Calculated properties

Mg4La4Li3CdIn4 (P-43m, cubic) was studied in PET-OMat-S (machine-learned potential) (remark: without LO-TO splitting), where its highest optical phonon frequency at Γ equals 261 cm-1.
Within BEEF-vdW, VCd3 (Pm-3m, cubic) ([110] axis strained uniaxially by -1.5%) (remark: not the ground state) is found to have a volume per atom of 20.8 Å3/atom.
Al6Si5 (R-3c, rhombohedral) (P = 15 GPa) was studied in PET-OMAD-S (machine-learned potential), where its volume per atom equals 16.4 Å3/atom.
Li2CaGeSe4 (I-42m) (on the lattice of Li2PbGeSe4) was studied in PET-OMat-S (machine-learned potential), where its C11 equals 58.70 GPa, its C12 equals 13.73 GPa, its C13 equals 28.51 GPa, its C33 equals 20.85 GPa and its C44 equals 17.24 GPa.